Simulation summary

orthorhombic Cu2Sc2Si3 (space group Cmcm) was studied in r2SCAN meta-GGA, where its line resistivity at 8 nm linewidth and 300 K (square cross-section, r2SCAN with any spin-orbit coupling correction) equals 41.5 uOhm cm, its electron transport relaxation time τtr at 300 K (Drude model, r2SCAN, incl. any SOC correction) equals 19.4 fs, its phonon-limited resistivity at 77 K from the Ziman formula (r2SCAN, including any spin-orbit correction) equals 3.26 uOhm cm, its Drude plasma energy at the r2SCAN level, with any correction for the spin-orbit interaction equals 2.93 eV, its phonon-limited TCR at 300 K equals 0.394 % per K and its resistivity anisotropy ρ_max/ρ_min (r2SCAN, with any spin-orbit correction) equals 2.83. Within r2SCAN meta-GGA, rhombohedral TiAlYSrO6 (space group R3) is found to have an ε_elec from r2SCAN of 4.52. Within DFT (PBEsol), rhombohedral BiSnIn (space group R3m) is found to have a logarithmically averaged phonon energy ħω_log of 5.3 meV, a λL (clean limit) of 36 nm, a ξ0 (clean limit) of 111 nm, a relative width of the superconducting gap distribution on the Fermi surface of 43 % and a λ × mean-squared phonon energy of 67 meV². cubic scandium tungstate (Sc2W3O12) (space group P2_13) (temperature: 300) was studied in Boltzmann equation in r2SCAN, where its mean phonon Γ/ω (r2SCAN, 300 K) equals 10.6 %.